Calculations on rhombohedral Au1 Ca2 I1 O2 in R-3m, no. 166 (-0.75% (10-10) biaxial strain) with PET-MAD-S 1.6+D3(BJ) (machine-learned potential) yield an elastic strain energy of 0.835 meV/atom and a half-trace of the in-plane stress tensor (compression negative) of -0.839 GPa.
Calculations on hexagonal Fe1 Ga6 Ge2 in P-62m, no. 189 with DFT (PBEsol) yield a lowest Γ-point phonon frequency excluding acoustic modes (imaginary reported as negative) of 64.68 cm^-1.
With r2SCAN meta-GGA, we obtain for trigonal Cd2 S5 Te3 Zn6 in P3m1, no. 156 a lattice constant a of 4.075 Å, a c-axis lattice parameter of 26.98 Å, a density of 4.965 g/cc and a mean nearest-neighbour distance of 2.447 Å.
With GW (G0W0 from r2SCAN), we obtain for trigonal Ca2 Cd1 O3 in P-3m1, no. 164 a calculated band gap of 4.2 eV.
With rev-vdW-DF2, we obtain for TlH2N in P21/m (+1% biaxial strain in the (001) plane) (remark: doubtful: a label or description may not fit the structure that was computed) a CBM effective mass of 0.35 m0.
With DFT-LDA, we obtain for monoclinic Br3 In2 Na1 in C2/m, no. 12 (50% unlike-species pairs, C2 ordering) (remark: doubtful) a hole effective mass (harmonic mean over directions) of 0.665 m0.
With HSEsol, we obtain for cubic Al1 Sc3 in Pm-3m, no. 221 (using the Sc3Sn cell parameters) a compression modulus of 59 GPa.
Calculations on trigonal Co1 Cu1 Ni1 in P3m1, no. 156 with DFT (PBEsol) yield an electronic DOS in a window of about ±0.2 eV centered on the Fermi energy of 1.057 states/eV per atom, an average electron speed at the Fermi level of 3.010 10⁵ m/s, a spin polarization near the Fermi level of -67.46 %, a highest spin moment of any atom of 1.585 Bohr magnetons and an E − E(P4/nmm) of 47.72 meV/atom.
With DFT (PBEsol), we obtain for triclinic Bi1 O2 S3 Sb1 Sr2 in P-1, no. 2 (80% unlike-species pairs, P-1 ordering) (remark: doubtful: it relaxed to a cell whose proportions differ from the given one's by over 8%) an enthalpy of formation of -1.6 eV/atom.
Calculations on orthorhombic Br5 Cl1 Ti2 in Amm2, no. 38 (using the Zr2Br5Cl cell parameters) with HISS yield a total magnetic moment per atom of 0.2 μB per atom.
Calculations on rhombohedral Ag1 Cl6 Cu1 in R-3, no. 148 with DFT (PBEsol) yield an atomic volume of 22 Å^3/atom.
Calculations on trigonal Cr1 Mo1 N3 V1 in P3m1, no. 156 (using the CrVZrN3 cell parameters) with DFT (PBEsol) (remark: doubtful) yield a mean nearest-neighbour distance of 2.094 Å and an average of the 6 shortest interatomic distances from the Mo site of 2.182 Å.
Calculations on tetragonal Cs1 Mn1 Sb1 in P4/nmm, no. 129 (using the RbMnSb cell parameters) with DFT (PBEsol) yield a calculated band gap of 0.5 eV.
With DFT (PBEsol), we obtain for pyrolusite (manganese(IV) oxide) an enthalpy of formation of -1.8 eV/atom. In experiments on it, the formation enthalpy is -124.2 kcal/mol, or -1.795 eV/atom (pyrolusite, 298 K).
Calculations on rhombohedral C1 Ga2 O1 in R-3m, no. 166 with r2SCAN meta-GGA yield a density of 6.298 g/cc, a mean nearest-neighbour distance of 2.033 Å, a lattice constant a of 3.160 Å, a c-axis lattice parameter of 30.64 Å and a mean distance between the Ga site and its first-shell neighbors of 2.098 Å.
Calculations on tetragonal Ni5 Sc4 Zr1 in P4/mmm, no. 123 with DFT (PBEsol) yield an enthalpy of formation of -0.5 eV/atom.
With HSE06+D3(BJ), we obtain for triclinic C50H60N4S2 in P-1, no. 2 a calculated minimum direct band gap of 1.048 eV.
Calculations on Nb2CoMo6 in C2/m with r2SCAN meta-GGA yield an electronic DOS in a window of about ±0.2 eV centered on the Fermi energy of 0.713 states/eV per atom, a spin polarization near the Fermi level of 17.33 % and a highest spin moment of any atom of 1.936 Bohr magnetons.
With mBEEF, we obtain for orthorhombic CoPS (cobalt phosphosulphide) in Pca21, no. 29 (remark: doubtful: it includes the strain energy of another functional's geometry) an enthalpy of formation of -0.6 eV/atom.
Calculations on Au4AgPd in C2/m with PET-MAD-S 1.6 (machine-learned potential) yield an atomic volume of 17 Å^3/atom.
Calculations on tetragonal Ni1 Ta4 in I4/m, no. 87 (using the Ta4Pd cell parameters) with DFT-LDA yield an electronic DOS in a window of about ±0.2 eV centered on the Fermi energy of 1.135 states/eV per atom.
Calculations on Pb3CdSSe3 in P4mm with DFT-LDA yield an enthalpy of formation of -0.5 eV/atom.
With SevenNet-0 (machine-learned potential), we obtain for rhombohedral Al2 Fe5 in R-3m, no. 166 an elastic tensor component C44 of 49.33 GPa, a ν (Hill average) of 0.334, a vL (polycrystal) of 5.655 km s⁻¹, a shear sound speed (polycrystalline) of 2.825 km s⁻¹ and a Debye temperature derived from elastic moduli of 412.5 K.
Calculations on monoclinic C4HN5 in P21/c, no. 14 (+0.8% (010) biaxial strain) with r2SCAN+rVV10 yield a hole effective mass (harmonic mean over directions) of 5.422 m0.